formula  symmetry  case  functional  remark  result
Ba2ZrTiO6  Fm-3m  neutral missing oxygen atom, 30-atom cell  SCAN  doubtful: the moment doesn't fit the electron count, so bands are partly filled on this k-mesh  total magnetic moment per cell 1.607 Bohr magnetons; highest spin magnetic moment among all atomic sites 0.410 Bohr magnetons
MgMnO3  R-3  neutral Li interstitial, 40-atom cell  PBEsol  doubtful  total magnetic moment per cell 0.004 Bohr magnetons; highest spin magnetic moment among all atomic sites 2.645 Bohr magnetons
nitratine (sodium nitrate)  R-3c  neutral missing nitrogen atom, 30-atom cell  r2SCAN  -  total magnetic moment per cell 1 Bohr magnetons; highest spin magnetic moment among all atomic sites 0.292 Bohr magnetons
aluminum nitride (AlN)  -  carbon-on-nitrogen substitution, 2.78% C  r2SCAN  -  total magnetic moment per cell 1 Bohr magnetons; highest spin magnetic moment among all atomic sites 0.363 Bohr magnetons
calcite-type AlBO3  R-3c  Si substituting for Al, 1 in 8  r2SCAN+rVV10  -  total magnetic moment per cell 1 Bohr magnetons; highest spin magnetic moment among all atomic sites 0.294 Bohr magnetons
Cd8SSe4Te3  P3m1  Au substituting for Cd (site 7 of 8), 12.5% Au  PBE+D3(BJ)  doubtful  total magnetic moment per cell 0.138 Bohr magnetons; highest spin magnetic moment among all atomic sites 0.036 Bohr magnetons
ScInN2  C2/m  carbon-on-nitrogen substitution (next to 2 In and 4 Sc), 1 in 16  vdW-DF-cx  doubtful: the moment doesn't fit the electron count, so bands are partly filled on this k-mesh  total magnetic moment per cell 0.612 Bohr magnetons; highest spin magnetic moment among all atomic sites 0.243 Bohr magnetons
Hg2SiO4  Fddd  neutral missing mercury atom, 28-atom cell  LDA  doubtful: the moment doesn't fit the electron count, so bands are partly filled on this k-mesh  total magnetic moment per cell 1.679 Bohr magnetons; highest spin magnetic moment among all atomic sites 0.238 Bohr magnetons
yttrium orthoaluminate (YAlO3)  R-3c  cadmium-on-aluminum substitution, 25% Cd  PBEsol  -  total magnetic moment per cell 0.996 Bohr magnetons; highest spin magnetic moment among all atomic sites 0.109 Bohr magnetons
In2Ga2AsSb3  P1  titanium-on-gallium substitution (next to 4 Sb), 1 in 8  LDA  doubtful: the moment doesn't fit the electron count, so bands are partly filled on this k-mesh  total magnetic moment per cell 0.706 Bohr magnetons; highest spin magnetic moment among all atomic sites 0.578 Bohr magnetons
NaZnAs  P4/nmm  neutral As vacancy, 24-atom cell  PBE0  doubtful  total magnetic moment per cell 0.000 Bohr magnetons; highest spin magnetic moment among all atomic sites 0.000 Bohr magnetons
Pb2SnI6  P-3m1  neutral missing tin atom, 36-atom cell  r2SCANh  doubtful  total magnetic moment per cell 2 Bohr magnetons
MnPS3  C2/m  Mg substituting for Mn, 1 in 6  rev-vdW-DF2  -  total magnetic moment per cell 5 Bohr magnetons; highest spin magnetic moment among all atomic sites 4.181 Bohr magnetons
La2Y2Lu2O9  P3m1  neutral Cu interstitial, 45-atom cell  r2SCAN  doubtful  total magnetic moment per cell 1 Bohr magnetons
WMoSTe3  P3m1  niobium-on-molybdenum substitution, 1 in 4  LDA  doubtful  total magnetic moment per cell 0.001 Bohr magnetons; highest spin magnetic moment among all atomic sites 0.000 Bohr magnetons
titanium tetrabromide (TiBr4)  C2/c  sulfur-on-bromine substitution (1-fold site), 12.5% S  PBE+D3(BJ)  -  total magnetic moment per cell 1 Bohr magnetons; highest spin magnetic moment among all atomic sites 0.279 Bohr magnetons